MgSn₂F₉ (P-1, no. 2)
functional: HSE
calculated min. direct gap: 4.44 eV
calculated electronic band gap Eg with SOC included: 4.44 eV

GeTe (R-3m, no. 166)
functional: r²SCAN
enthalpy of formation: -0.1 eV atom⁻¹
lab value: GeTe (R3m): formation enthalpy -0.169 eV/atom (298 K)